According to DFT-r2SCAN, Ti2B2C (R-3m, No. 166) has an atomic volume of 9.2 Å^3/atom.